DFT results

PBEsol run on AlN(10-10), with one NH2 on each top Al and one H on each top N, band of the symmetric N-H stretch of NH2 bonded to Hf (2 modes per cell) at the reacting site after the step N-H* + N-Hf(NH2)3* → (N)2Hf(NH2)2* + NH3 (earlier: HfCl4 binds at N-H and loses Cl as HCl, then NH3 replaces the grafted group's Cl with NH2, releasing HCl (three times)), 0.9 nm² cell (remark: the product may have lower forms) finished: mean length of the bonds involved in the stretch = 1.024 Å
HSE06 run on wurtzite ZnO (P63mc), Os on Zn's site, in its lowest form at each charge (remark: the spin is unsure; not checked against measurements) finished: ΔE_form at ε_vol = -1.5% (hydrostatic), q = +1, EF at VBM = 121 meV, formation energy at -2% (001) biaxial strain relative to the unstrained crystal, charge state +1, Fermi level at the valence band maximum = 357 meV, formation energy at +2% (001) biaxial strain relative to the unstrained crystal, charge state +1, Fermi level at the valence band maximum = -354 meV, formation enthalpy change of the defect in charge state +1 with uniaxial loading along [100] to -1% strain, preferred orientation, Fermi energy at the valence-band edge = 45 meV, formation enthalpy change of the defect in charge state +1 with uniaxial loading along [100] to +1% strain, preferred orientation, Fermi energy at the valence-band edge = -76 meV
ωB97X-D3(BJ) run on gas-phase reaction Rh(hfac)(CO)2 + CH3OH → Rh(CH3O)(CO)2 + Hhfac, Hhfac: hexafluoroacetylacetone (enol), hfac: hexafluoroacetylacetonate finished: reaction entropy ΔSr (298 K, 1 bar) = 44.1 J/(mol K), zero-point energy difference (products minus reactants) = -0.7 kJ/mol
r²SCAN run on amorphous oxide with a metal composition of In:Ga:Zn = 1:1:2, O atom (of a hydroxyl; neighbours Zn at 2.04 Å (which has 5 O), Ga at 2.10 Å (5 O), Zn at 2.15 Å (5 O); H at 0.973 Å; 0.97 Å from the defect) at interstitial H (charge -1; as a hydroxyl; nearest metals Zn at 2.5 Å, Ga at 2.5 Å, Zn at 2.6 Å, Ga at 2.7 Å and Zn at 2.8 Å) (remark: not checked against measurements; a learned potential made the glass; metals trap two of the electrons, and in HSE06 such forms are almost never as stable as charge +1; includes a lasting rearrangement of the glass; without the cell's charged background, about 0.2 eV higher per unit of positive charge; with the core hole its sign may differ) finished: ΔEB(O 1s, initial state) with respect to the pristine-film O average = -0.12 eV, initial-state ΔBE(O 1s) vs. the same atom without the defect = 0.27 eV